[rev-vdW-DF2] atomic H adsorbed on Al/Ni-terminated NiAl(110) precovered with 2.4 (Cp) per nm², 1.64 nm² of surface per periodic cell (remark: the search may have missed a lower arrangement of the layer): shortest H–Ni bond length between adsorbate and surface = 1.70 Å, shortest H–Al bond length between adsorbate and surface = 1.92 Å